{"compound": "Sr2CuIrO6", "space_group": "I4/m", "method": "DFT (r2SCAN)", "average volume per atom [Å³/atom]": 12.2}